Calculated properties

Compound, Symmetry, Method, Result
NaCa4Ge3, I4/mcm, DFT (r2SCAN), mass density 3.07 g cm⁻³; E_compound − E_competing phases 43 meV per atom; cohesive energy Ec 3.24 eV atom⁻¹; electronic DOS g(EF) 0.75 per eV per atom
Cs2OsO2Cl4, I4/mmm, r2SCAN+rVV10, calculated band gap 1.83 eV